First-principles data

transition-state theory on rev-vdW-DF2//r²SCAN+rVV10 gives bis(1-dimethylamino-2-propoxo)copper adsorbed on a full inhibitor layer of aniline (bound by aniline → C6H6N* + ½ H2; 4.5 per nm²) on TiN (100), bare (1.78 nm² supercell) (remark: not checked against measurements; its electronic state is in doubt; with estimated vibrations) a log10 of the rate coefficient for molecular desorption in s⁻¹ at 150 °C of 12.9.
transition-state theory on rev-vdW-DF2//r²SCAN+rVV10 gives bis(cyclopentadienyl)dimethylhafnium adsorbed on a full inhibitor layer of pyridine (bound by pyridine → C5H4N* + ½ H2; 4.7 per nm²) on bare Cu(111) (1.48 nm² cell) (remark: not checked against measurements; with estimated vibrations) a log10 of the rate coefficient for molecular desorption in s⁻¹ at 150 °C of 12.7.
transition-state theory on rev-vdW-DF2//r²SCAN+rVV10 predicts that tetrakis(dimethylamido)hafnium adsorbed on a full inhibitor layer of (dimethylamino)trimethylsilane (bound by SiMe3(NMe2) → SiC5H14N* + ½ H2; 1.9 per nm²) on clean Ir(111) (1.59 nm² supercell) (remark: not checked against measurements; with estimated vibrations) has a log10 of the rate coefficient for molecular desorption in s⁻¹ at 150 °C of 11.9.
transition-state theory on r²SCAN+rVV10 predicts that tricarbonyl(trimethylenemethane)ruthenium adsorbed on a full inhibitor layer of aniline (bound by aniline → C6H6N* + ½ H2; 4.0 per nm²) on Ru(0001), with a quarter layer of O in hcp hollows (2×2) (1.76 nm² cell) (remark: not checked against measurements; with estimated vibrations) has a log10 of the rate coefficient for molecular desorption in s⁻¹ at 150 °C of 12.5.
transition-state theory on ωB97M-V//r²SCAN+rVV10 predicts that H2 adsorbed on a full inhibitor layer of (dimethylamino)dimethyl(octyl)silane (bound by SiMe2(nOct)(NMe2) + H* → SiC10H23* + C2H7N; 0.7 per nm²) on methylated amorphous SiO2 with 2.8 × 10¹⁴ Si-CH3/cm² and 1.4 × 10¹⁴ OH/cm² (SiOCH model) (1.45 nm² supercell) (remark: r2SCAN+rVV10 missed its lab check on layers' densities and losses; one patch of a glass that a learned potential made; the slab may have a lower form) has a log10 of the rate coefficient for molecular desorption in s⁻¹ at 150 °C of 12.8, a log10 of the rate coefficient for molecular desorption in s⁻¹ at 250 °C of 12.8, a log10 of the rate coefficient for molecular desorption in s⁻¹ at 350 °C of 12.8 and a log10 of the rate coefficient for molecular desorption in s⁻¹ at 450 °C of 12.8.
transition-state theory on HSE06-D3(BJ)//r²SCAN+rVV10 gives H2 adsorbed on AlN(0001), with NH2 on three in four of the top Al atoms and NH3 on the rest, carrying the product of Mo(PhEt)2 → Mo(PhEt)* + PhEt (1.00 nm² supercell) (remark: not checked against measurements; its electronic state is in doubt; the polar slab has an unscreened field; the precursor's own reaction is doubtful) a log10 of the rate coefficient for molecular desorption in s⁻¹ at 150 °C of 12.0, a log10 of the rate coefficient for molecular desorption in s⁻¹ at 250 °C of 12.1, a log10 of the rate coefficient for molecular desorption in s⁻¹ at 350 °C of 12.0 and a log10 of the rate coefficient for molecular desorption in s⁻¹ at 450 °C of 12.0.
transition-state theory on optB88-vdW//r²SCAN+rVV10 predicts that HfCl4 adsorbed on a full inhibitor layer of butanethiol (bound by BuSH → C4H9S* + ½ H2; 5.3 per nm²) on W(110) surface covered by half a monolayer of oxygen on triply coordinated sites in a (2×1) pattern (1.70 nm² supercell) (remark: not checked against measurements; with estimated vibrations) has a log10 of the rate coefficient for molecular desorption in s⁻¹ at 150 °C of 11.8 and a log10 of the rate coefficient for molecular desorption in s⁻¹ at 250 °C of 12.7.
transition-state theory on rev-vdW-DF2//r²SCAN+rVV10 predicts that bis(N,N'-diisopropylacetamidinato)manganese adsorbed on amorphous Si3N4 with surface densities of 4.3 NH2 and 4.3 NH per nm² (2.33 nm² supercell) (remark: not checked against measurements; one patch of a glass that a learned potential made; the adsorbed molecule has a nearly broken bond; the slab has a lower form) has a log10 of the rate coefficient for molecular desorption in s⁻¹ at 150 °C of 11.2.
transition-state theory on ωB97M-V//r²SCAN+rVV10 gives bis(acetylacetonato)dicarbonylruthenium adsorbed on H-passivated Si(100)-2×1 with each dimer atom bonded to one H (2.36 nm² supercell) (remark: not checked against measurements) a log10 of the rate coefficient for molecular desorption in s⁻¹ at 150 °C of 11.6 and a log10 of the rate coefficient for molecular desorption in s⁻¹ at 250 °C of 13.0.
transition-state theory on r²SCAN+rVV10 predicts that tetrakis(dimethylamido)hafnium adsorbed on a full inhibitor layer of 1-octanethiol (bound by OctSH + OH* → C8H17S* + H2O; 4.2 per nm²), less one molecule per cell, on amorphous HfO2 with 6.7 OH per nm² (1.19 nm² cell) (remark: not checked against measurements; one patch of a glass that a learned potential made; with estimated vibrations) has a log10 of the rate coefficient for molecular desorption in s⁻¹ at 150 °C of 11.8.
transition-state theory on r²SCAN+rVV10 predicts that tricarbonyl(trimethylenemethane)ruthenium adsorbed on a full inhibitor layer of (dimethylamino)trimethylsilane (bound by SiMe3(NMe2) + H* → SiC3H9* + C2H7N; 3.3 per nm²), less one molecule per cell, on Si0.5Ge0.5(100), with OH on each dimer's Si and H on its Ge, on alternate sides of the row (1.22 nm² cell) (remark: not checked against measurements; one random arrangement of the alloy; with estimated vibrations) has a log10 of the rate coefficient for molecular desorption in s⁻¹ at 150 °C of 12.1.
transition-state theory on optB88-vdW//r²SCAN+rVV10 predicts that H2 adsorbed on a full inhibitor layer of N,N-dimethylaniline (bound by PhNMe2 → C8H10N* + ½ H2; 2.0 per nm²) on clean Mo(110) (1.54 nm² supercell) (remark: r2SCAN+rVV10 missed its lab check on layers' densities and losses) has a log10 of the rate coefficient for molecular desorption in s⁻¹ at 150 °C of 12.2, a log10 of the rate coefficient for molecular desorption in s⁻¹ at 250 °C of 12.3, a log10 of the rate coefficient for molecular desorption in s⁻¹ at 350 °C of 12.2 and a log10 of the rate coefficient for molecular desorption in s⁻¹ at 450 °C of 12.2.
transition-state theory on optB88-vdW//r²SCAN+rVV10 gives diethylzinc adsorbed on a full inhibitor layer of aniline (bound by aniline + OH* → C6H6N* + H2O; 4.5 per nm²) on amorphous Al2O3 with 7.2 OH per nm² (1.11 nm² cell) (remark: not checked against measurements; one patch of a glass that a learned potential made; the slab has a lower form; with estimated vibrations) a log10 of the rate coefficient for molecular desorption in s⁻¹ at 150 °C of 11.3, a log10 of the rate coefficient for molecular desorption in s⁻¹ at 250 °C of 12.4 and a log10 of the rate coefficient for molecular desorption in s⁻¹ at 350 °C of 13.1.
transition-state theory on r²SCAN+rVV10 predicts that H2 adsorbed on amorphous WO3 with 4.1 OH per nm² (a model of tungsten's native oxide), carrying the product of Mo(C6H6)2 → Mo(C6H6)* + C6H6 (1.46 nm² supercell) (remark: not checked against measurements; one patch of a glass that a learned potential made; the precursor's own reaction is doubtful) has a log10 of the rate coefficient for molecular desorption in s⁻¹ at 350 °C of 13.1 and a log10 of the rate coefficient for molecular desorption in s⁻¹ at 450 °C of 13.1.